r2SCAN ΔSCF run on wurtzite GaN in P63mc, Li on Ga's site next to interstitial Li, charge -1, atom: Li with 5 N at 1.90 to 2.38 Å, 1 Li at 1.92 Å and 4 Ga at 2.32 to 2.54 Å, part of the defect (remark: such values missed their lab check, which had only other elements) finished: Li 1s binding energy minus that of lithium substituting for gallium in charge state -2 = 2.67 eV, initial-state Li 1s binding-energy shift with respect to the Li_Ga defect with charge -2 = 3.00 eV, final-state relaxation contribution to the Li 1s BE shift (reference: Li on the Ga sublattice at charge -2) = -0.33 eV
r2SCAN ΔSCF run on ZB gallium(III) arsenide, defect pair of Be replacing Ga and the Li interstitial, charge 0, atom: Li with 1 Be at 2.41 Å, 3 Ga at 2.60 Å and 6 As at 2.68 to 2.89 Å, part of the defect (remark: such values missed their lab check, which had only other elements; one k-point can split like atoms by about 0.3 eV) finished: Li 1s binding energy minus that of lithium substituting for gallium in charge state -2 = 3.00 eV, initial-state Li 1s binding-energy shift with respect to the Li_Ga defect with charge -2 = 2.80 eV, final-state relaxation contribution to the Li 1s BE shift (reference: Li on the Ga sublattice at charge -2) = 0.20 eV